Computed values

According to rMS-RPBEl, the Al$_{5}$P$_{2}$Sb$_{3}$(11-20) surface [R3m] (8.3-Å-thick slab) has an ionization energy of 5.13 eV. At the HSEsol level, the CaGaI$_{3}$(110) surface [C2/m] (19.4-Å-thick slab) shows an ionization energy of 6.34 eV. According to GGA-PBEsol, the (001) surface of SiSn [Pnnm] (10.6 Å film, hydrogen-capped) has an ionization energy of 4.65 eV. According to GGA-PBEsol, the KBiSeTe(11-20) surface [R3m] (8.7-Å-thick slab) has an ionization energy of 4.56 eV. According to r²SCAN+D3(BJ), an isolated sheet of ZrSe$_{3}$ [P2$_{1}$/m] (2 layers thick) has an ionization energy of 5.60 eV. According to PBEsol+D3, the HgSe(001) surface [Pmmn] (6.4-Å-thick slab) has an ionization energy of 4.67 eV. Experimentally, HgSe (F-43m) has an ionisation energy of 5.8 eV (photoelectric threshold). According to HISS, the (11-20) surface of Cs3K2AuAs2 [R-3m] (11.9 Å film) has an ionization energy of 2.36 eV. According to r²SCAN, an isolated sheet of In$_{2}$Ga$_{2}$Se$_{3}$Te (remark: doubtful) has an ionization energy of 6.16 eV.